Simulation summary

r²SCAN+rVV10 run on BaPd2Zn2 in I4/mmm finished: energy of formation = -0.51 eV/atom
r2SCAN run on Sr₂Ca(PO₄)₂ in R-3m finished: energy of formation = -3.15 eV/atom